We ran GGA-PBEsol on InAlSb2 (R3m, no. 160) and found that its calculated density is 5.019 g/cm3, its nearest-neighbor distance averaged over all atoms is 2.706 Å, its lattice constant a is 4.484 Å, its c-axis lattice parameter is 21.97 Å and its mean In-site bond distance (CN = 4) is 2.792 Å.